DFT results

Compound & Space group & Theory & Density of states within about 0.4 eV of the Fermi level [states/eV per atom] \\
\hline
Ti$_2$ZrRh$_3$ & P4/mmm & HSE06 & 0.599 \\